First-principles data

HSE06 hybrid DFT gives Zr replacing Ti (ZrTi) in Ti₆Al₂N [Fm3̄m] (1 in every 24 substituted) (remark: doubtful: the cells may differ in a second way, such as a distortion that only some of them made, so their differences needn't come from the stated change) a substitution energy of -0.04 eV.
HSE06 hybrid DFT gives ZnTe [P6422] an a of 4.313 Å and a unit-cell parameter c of 9.730 Å.